DFT results

r2SCAN + harmonic transition-state theory run on near-interface Ge dangling bond (back bonds: 2 Ge, 1 O) in GeO2 on Ge(001), 0.9 Å into the Ge from interface 1, total charge -1, reaction: Ge-H → H in one of that atom's back bonds (remark: one path at one site in one model; a carrier stays in the bands, so the reacting atoms have another charge; only H's modes are counted; no tunnelling; not checked against measurements) finished: factor by which the forward reaction is faster with hydrogen than with deuterium at 125 °C = 1.8, factor by which the forward reaction is faster with hydrogen than with deuterium at 400 °C = 1.6, reverse H/D kinetic isotope effect at 125 °C = 1.3, reverse H/D kinetic isotope effect at 400 °C = 1.4